- an extra C atom in amorphous W36Si14N50, in one cell, at the highest saddle of the easiest endless path, with nearby atoms N 1.96, W 1.97, W 2.09, W 2.13 Å away, without zero-point energy: PBEsol on rescaled r2SCAN geometries (remark: not checked against measurements; a cell of the glass isn't fully settled; the settled glass's own saddles weren't calculated, which makes the barrier unsure; for H in metallic glasses such barriers are mostly above the measured ones; a learned potential made the glass) activation energy of permeation per atom, from diamond 3.32 eV
- 3C-SiC (space group F-43m) doped with 3.0×10²¹ cm⁻³ In occupying 6.25% of the C sites, periodic array of neutral dopants, at the undoped r2SCAN lattice, no spin-orbit coupling: LAK on r2SCAN geometries (remark: not checked against measurements; the valence band edge is ill-defined) computed mean position of the second-lowest minority-spin-channel impurity band within the gap with respect to the valence-band top 1.80 eV, computed bottom of the second-lowest minority-spin impurity band in the gap above the valence band edge 1.37 eV, computed upper edge of the second-lowest minority-spin in-gap impurity band relative to the VBM 2.22 eV, occupation fraction of the 2nd-lowest minority-spin gap-state band 50 %, fraction on In of the second-lowest minority-spin impurity band in the band gap 31 %, contribution of the neighbors of In to the second-lowest minority-spin impurity band in the gap 26 %
- m-ZrO2, Cl-on-O substitution paired with a Ge-on-Zr substitution, in its lowest form at each charge: r2SCAN meta-GGA (remark: not checked against measurements) lowest principal elastic dipole moment at charge -1 and E_F = E_v (positive sign: defect expands the lattice) 5.5 eV, intermediate principal value of the force dipole tensor (elastic dipole, positive for dilation of the crystal) in the -1 charge state, E_F at the valence band top 14.5 eV, largest eigenvalue of the defect force-dipole tensor at charge -1, with the Fermi level at the valence band edge (positive when the defect expands the lattice) 24.5 eV
- otherwise Cl-passivated Ge(001)-2×1 surface, reaction Si3H8(g) → Si2H5* + SiH3* (dissociative adsorption) at the two atoms of one dimer (bare Ge and bare Ge), 2.56 nm² cell: HSE06-D3(BJ)//r2SCAN+rVV10 (remark: not checked against measurements) adsorption energy of the reactant before it reacts (negative values mean binding) -1.22 eV